First-principles data

## HfB (space group Cmcm)
r²SCAN results
calculated band gap: 0.00 eV
experimental value: HfB (cubic, Fm-3m): band gap = 0 eV (a metal, no gap)